First-principles data

When N on O's site next to S on O's site in α-quartz SiO2 (P3221) (in its lowest form at each charge) is calculated with r²SCAN (remark: not checked against measurements), the charge-state +1 relaxation volume, Fermi level pinned to the valence band edge is -2.1 Å3, the relaxation volume in charge state +1 with the Fermi level at the conduction band minimum is 12.8 Å3, the dΔE_f/dε for (001) in-plane biaxial strain (positive in tension), q = +1, εF = 0 at the VBM is 55 meV/%, the dE_f/dε for uniaxial stress ∥ [100] (ε > 0 in tension, q = +1, EF = E_VBM, min. over orientations) is -21 meV/% and the strain coefficient of the formation energy (tension positive) for uniaxial loading along [100] with free lateral relaxation, most positive over orientations, charge +1, Fermi level at EV is 54 meV/%. We ran r²SCAN on interstitial C next to a vacancy of Al in Zr3Al (Pm-3m) (remark: probably only metastable against splitting into two defects) and found that its Ω_rel (supercell size: 216 sites) is 5.5 Å3, its minimum interatomic distance between the defect atom and Al is 2.11 Å, its offset of the C atom from the centre of the vacant lattice site is 2.26 Å and its QTAIM charge of the C defect atom is -2.28 e. We ran HSE on the silicon-sulfur pair (Si_Al–S_N) in w-aluminium nitride (ground-state structure at each charge state q) (remark: not checked against measurements) and found that its charge-state +1 relaxation volume, Fermi level pinned to the valence band edge is 10.9 Å3, its relaxation volume in charge state +1 with the Fermi level at the conduction band minimum is 17.9 Å3, its dΔE_f/dε for (001) in-plane biaxial strain (positive in tension), q = +1, εF = 0 at the VBM is -76 meV/%, its dE_f/dε for uniaxial stress ∥ [100] (ε > 0 in tension, q = +1, EF = E_VBM, min. over orientations) is -34 meV/% and its strain coefficient of the formation energy (tension positive) for uniaxial loading along [100] with free lateral relaxation, most positive over orientations, charge +1, Fermi level at EV is -12 meV/%. We ran RPBE on Br migration by the interstitial mechanism in Ni (Fm-3m) (ferromagnetic, at the highest saddle for diffusion in three dimensions, Br next to 4 Ni) (remark: rough, from a coarse k-mesh) and found that its defect relaxation volume is 29.7 Å3. We ran DD-r²SCAN on La on Zr's site next to Y on Hf's site in HfZrO4 (Pc) (an ordered alloy, in its lowest form at each charge) (remark: not checked against measurements) and found that its relaxation volume of the defect with charge 0 is 20.7 Å3, its formation energy sensitivity to equibiaxial tensile strain in the (001) plane for the defect with charge 0, ∂E_form/∂ε is -327 meV/% and its formation energy change per unit tensile strain under [100] uniaxial stress, defect charge 0 is -103 meV/%. When the vacancy-germanium pair (V_C–Ge_Si) in 4H-carborundum (P63mc) (ground-state structure at each charge state q) is calculated with r²SCAN (remark: not checked against measurements), the charge-state +1 relaxation volume, Fermi level pinned to the valence band edge is 1.4 Å3, the relaxation volume in charge state +1 with the Fermi level at the conduction band minimum is 1.8 Å3, the dΔE_f/dε for (001) in-plane biaxial strain (positive in tension), q = +1, εF = 0 at the VBM is -47 meV/%, the dE_f/dε for uniaxial stress ∥ [100] (ε > 0 in tension, q = +1, EF = E_VBM, min. over orientations) is -35 meV/% and the strain coefficient of the formation energy (tension positive) for uniaxial loading along [100] with free lateral relaxation, most positive over orientations, charge +1, Fermi level at EV is 14 meV/%. When the sulfur interstitial (S_i) in magnesium monoxide (Fm-3m) (ground-state configuration along the migration path) is calculated with HSE (remark: a rival form or path lies close; not checked against measurements), the relaxation volume of the defect with charge 0 is 30.1 Å3. When the zinc interstitial (Zn_i) in rutile germanium(IV) oxide (ground-state configuration along the migration path) is calculated with HSE (remark: not checked against measurements), the charge-state +2 relaxation volume, Fermi level pinned to the valence band edge is 17.4 Å3 and the relaxation volume in charge state +2 with the Fermi level at the conduction band minimum is 34.3 Å3. When the phosphorus-magnesium pair (P_N–Mg_Ga) in wurtzite gallium mononitride (P63mc) (ground-state structure at each charge state q) is calculated with DD-r²SCAN (remark: not checked against measurements), the relaxation volume of the defect with charge 0 is 16.1 Å3, the formation energy sensitivity to equibiaxial tensile strain in the (001) plane for the defect with charge 0, ∂E_form/∂ε is -441 meV/% and the formation energy change per unit tensile strain under [100] uniaxial stress, defect charge 0 is -148 meV/%. When the zirconium-zirconium pair (Zr_Y–Zr_Y) in bixbyite yttrium sesquioxide (ground-state structure at each charge state q) is calculated with HSE (remark: not checked against measurements), the relaxation volume of the defect with charge 0 is -9.1 Å3, the lower bound over defect orientations of the formation energy change per unit tensile biaxial strain in the (001) plane, defect charge 0 is 73 meV/%, the largest (most positive or least negative) strain derivative of the formation energy among defect orientations, (001) biaxial tension, q = 0 is 106 meV/%, the rate of change of the formation energy with uniaxial-stress tensile strain along [110], q = 0, lowest value over orientations is 7 meV/% and the strain sensitivity of the defect formation energy under [110] uniaxial tensile stress, signed maximum over orientations (q = 0) is 66 meV/%. We ran r²SCAN on a platinum atom occupying a tin lattice site (Pt_Sn) in tetragonal rutile tin(IV) oxide (ground-state structure at each charge state q) (remark: not checked against measurements) and found that its relaxation volume of the defect with charge 0 is -3.4 Å3, its formation energy sensitivity to equibiaxial tensile strain in the (001) plane for the defect with charge 0, ∂E_form/∂ε is 67 meV/% and its formation energy change per unit tensile strain under [100] uniaxial stress, defect charge 0 is 13 meV/%. When a silver atom occupying a gallium lattice site (Ag_Ga) in CuAu-I ordered As2GaIn (chemically ordered alloy, most stable configuration at every charge state) is calculated with r²SCAN (remark: not checked against measurements), the charge-state -2 relaxation volume, Fermi level pinned to the valence band edge is 7.2 Å3, the relaxation volume in charge state -2 with the Fermi level at the conduction band minimum is -23.6 Å3, the dΔE_f/dε for (001) in-plane biaxial strain (positive in tension), q = -2, εF = 0 at the VBM is 18 meV/% and the strain derivative of the defect formation energy, dE_f/dε, for uniaxial tensile stress along [100] (tetragonal cell axes), q = -2, EF at the VBM is 9 meV/%. When Ge on Zr's site next to La on Zr's site in monoclinic ZrO2 (P21/c) (in its lowest form at each charge) is calculated with r²SCAN (remark: the pair may not be bound; not checked against measurements), the charge-state -3 relaxation volume, Fermi level pinned to the valence band edge is 30.4 Å3, the relaxation volume in charge state -3 with the Fermi level at the conduction band minimum is 30.0 Å3, the dΔE_f/dε for (001) in-plane biaxial strain (positive in tension), q = -3, εF = 0 at the VBM is -334 meV/% and the formation energy strain slope, uniaxial tension ∥ [100], q = -3, EF − E_VBM = 0 is -263 meV/%. We ran RPBE on the gallium–vacancy pair (V_Co–Ga_Co) in α-cobalt metal (ground-state configuration along the migration path) (remark: a rival form or path lies close; this method missed its lab check) and found that its defect relaxation volume is -0.4 Å3. We ran r²SCAN on an osmium atom occupying an aluminum lattice site (Os_Al) in α-aluminum(III) oxide (R-3c) (ground-state structure at each charge state q) (remark: not checked against measurements) and found that its relaxation volume of the defect with charge 0 is 7.7 Å3. When interstitial S in zinc-blende GaP (F-43m) (in the lowest form on its migration path) is calculated with r²SCAN (remark: not checked against measurements), the relaxation volume of the defect with charge 0 is 22.0 Å3. When the yttrium-tungsten pair (Y_Hf–W_Hf) in monoclinic hafnium(IV) oxide (P21/c) (ground-state structure at each charge state q) is calculated with HSE (remark: not checked against measurements), the relaxation volume of the defect with charge 0 is 2.0 Å3. When an iron atom occupying a silicon lattice site (Fe_Si) in β-trisilicon tetranitride (P63/m) (ground-state structure at each charge state q) is calculated with HSE (remark: not checked against measurements), the charge-state -1 relaxation volume, Fermi level pinned to the valence band edge is 7.8 Å3 and the relaxation volume in charge state -1 with the Fermi level at the conduction band minimum is 5.6 Å3. We ran r²SCAN on the carbon interstitial (C_i) in AlN2Ti (I41/amd) (most stable site: C substituting for N with the N atom pushed out, C with 1 N neighbours, N atoms relaxed off their lattice sites) (remark: rough, from a coarse k-mesh) and found that its defect relaxation volume is 12.2 Å3. When La on Zr's site next to interstitial H in ZrSiO4 (I41/amd) (in its lowest form at each charge) is calculated with DD-r²SCAN (remark: the pair may not be bound; not checked against measurements), the charge-state -2 relaxation volume, Fermi level pinned to the valence band edge is 20.3 Å3, the relaxation volume in charge state -2 with the Fermi level at the conduction band minimum is 11.7 Å3, the dΔE_f/dε for (001) in-plane biaxial strain (positive in tension), q = -2, εF = 0 at the VBM is -359 meV/%, the dE_f/dε for uniaxial stress ∥ [100] (ε > 0 in tension, q = -2, EF = E_VBM, min. over orientations) is -184 meV/% and the strain coefficient of the formation energy (tension positive) for uniaxial loading along [100] with free lateral relaxation, most positive over orientations, charge -2, Fermi level at EV is -157 meV/%. When the hydrogen-phosphorus pair (H_i–P_Si) in sinoite (disilicon dinitride oxide) (ground-state structure at each charge state q) is calculated with DD-r²SCAN (remark: not checked against measurements), the charge-state -2 relaxation volume, Fermi level pinned to the valence band edge is 17.9 Å3, the relaxation volume in charge state -2 with the Fermi level at the conduction band minimum is -2.4 Å3, the dΔE_f/dε for (001) in-plane biaxial strain (positive in tension), q = -2, εF = 0 at the VBM is -261 meV/% and the formation energy strain slope, uniaxial tension ∥ [100], q = -2, EF − E_VBM = 0 is -119 meV/%. When N trapped at a vacancy of Ti in titanium(IV) carbide (Fm-3m) (5 Ti neighboring N, with off-lattice displacement of host C) is calculated with r²SCAN (remark: rough, from a coarse k-mesh), the defect relaxation volume is -2.3 Å3. We ran HSE on the zinc-tellurium pair (Zn_Ga–Te_Sb) in zincblende gallium(III) antimonide (F-43m) (ground-state structure at each charge state q) (remark: not checked against measurements) and found that its relaxation volume of the defect with charge 0 is 1.8 Å3, its formation energy sensitivity to equibiaxial tensile strain in the (001) plane for the defect with charge 0, ∂E_form/∂ε is -7 meV/%, its rate of change of the formation energy with uniaxial-stress tensile strain along [110], q = 0, lowest value over orientations is -5 meV/% and its strain sensitivity of the defect formation energy under [110] uniaxial tensile stress, signed maximum over orientations (q = 0) is -2 meV/%. When a tellurium–cadmium divacancy (V_Te–V_Cd) in sphalerite-type cadmium(II) telluride (ground-state structure at each charge state q) is calculated with HSE (remark: not checked against measurements), the charge-state +2 relaxation volume, Fermi level pinned to the valence band edge is 28.9 Å3, the relaxation volume in charge state +2 with the Fermi level at the conduction band minimum is 56.5 Å3, the biaxial strain coefficient of the defect formation energy ((001) plane, tensile positive), lowest value over all orientations, charge state +2, Fermi energy at the valence-band edge is -77 meV/%, the biaxial strain coefficient of the defect formation energy ((001) plane, tensile positive), highest value over all orientations, charge state +2, Fermi energy at the valence-band edge is 3 meV/%, the dE_f/dε for uniaxial stress ∥ [110] (ε > 0 in tension, q = +2, EF = E_VBM, min. over orientations) is -45 meV/% and the strain coefficient of the formation energy (tension positive) for uniaxial loading along [110] with free lateral relaxation, most positive over orientations, charge +2, Fermi level at EV is 13 meV/%. When the titanium-silicon pair (Ti_Hf–Si_Hf) in zircon-type hafnium(IV) silicate (ground-state structure at each charge state q) is calculated with HSE (remark: not checked against measurements), the charge-state +1 relaxation volume, Fermi level pinned to the valence band edge is -16.1 Å3 and the relaxation volume in charge state +1 with the Fermi level at the conduction band minimum is -12.1 Å3. When the titanium–vacancy pair (V_Ta–Ti_Ta) in α-elemental tantalum (ground-state configuration along the migration path) is calculated with RPBE (remark: a rival form or path lies close; the same calculation in PBEsol missed its lab check), the defect relaxation volume is -8.9 Å3. We ran r²SCAN on Ar trapped at a vacancy of Co in cobalt monoaluminide (Pm-3m) (Ar coordinated by 8 Al and 6 Co) (remark: run without spin, though r2SCAN would give the crystal moments; rough, from a coarse k-mesh) and found that its defect relaxation volume is 14.8 Å3. We ran r²SCAN on Cl trapped at a vacancy of C in Mo2C (Pbcn) (Cl next to 6 Mo) (remark: rough, from a coarse k-mesh) and found that its defect relaxation volume is 11.0 Å3. We ran HSE on interstitial Fe in anatase TiO2 (I41/amd) (in the lowest form on its migration path) (remark: not checked against measurements) and found that its charge-state +3 relaxation volume, Fermi level pinned to the valence band edge is 12.1 Å3 and its relaxation volume in charge state +3 with the Fermi level at the conduction band minimum is 11.4 Å3. When the vacancy-silicon pair (V_Ga–Si_As) in ZB gallium monoarsenide (ground-state structure at each charge state q) is calculated with HSE, the charge-state -2 relaxation volume, Fermi level pinned to the valence band edge is -13.6 Å3, the relaxation volume in charge state -2 with the Fermi level at the conduction band minimum is -51.1 Å3, the dΔE_f/dε for (001) in-plane biaxial strain (positive in tension), q = -2, εF = 0 at the VBM is 71 meV/%, the dE_f/dε for uniaxial stress ∥ [110] (ε > 0 in tension, q = -2, EF = E_VBM, min. over orientations) is -1 meV/% and the strain coefficient of the formation energy (tension positive) for uniaxial loading along [110] with free lateral relaxation, most positive over orientations, charge -2, Fermi level at EV is 70 meV/%. When interstitial H next to a vacancy of Zr in Al3Zr (I4/mmm) (D023 structure) is calculated with r²SCAN, the Ω_rel (supercell size: 200 sites) is -5.5 Å3, the minimum interatomic distance between the defect atom and Al is 2.07 Å, the offset of the H atom from the centre of the vacant lattice site is 1.79 Å and the QTAIM charge of the H defect atom is -0.92 e. We ran HSEsol on a scandium atom occupying an aluminum lattice site (Sc_Al) in rhombohedral perovskite lanthanum aluminium oxide (ground-state structure at each charge state q) (remark: rough, as the host's stress is far from linear; not checked against measurements) and found that its relaxation volume of the defect with charge 0 is 12.2 Å3, its formation energy sensitivity to equibiaxial tensile strain in the (001) plane for the defect with charge 0, ∂E_form/∂ε is -270 meV/% and its formation energy change per unit tensile strain under [100] uniaxial stress, defect charge 0 is -50 meV/%.